DFT results

Calculations on La in place of Hf at the 180° domain wall on (010) in polar orthorhombic (Pca21) Hf0.5Zr0.5O2 (with the tetragonal pattern kept and the polar layers in register, cations ordered in planes that alternate along c, at -1% biaxial strain across the polar axis, charge -1, defect at (0, 0, 0) of the non-polar parent's cell, one defect per 53 Å² of wall, wall moving with oxygen staying in its cation tetrahedron) with r2SCAN+rVV10 (remark: not checked against measurements; the wall slides freely from some places; uncorrected for its images' field, which can attract the wall) yield an overall activation energy for the domain wall to cross the defect, easier direction of 0.423 eV and a maximum cumulative energy rise as the domain wall passes the defect, harder direction of 0.635 eV.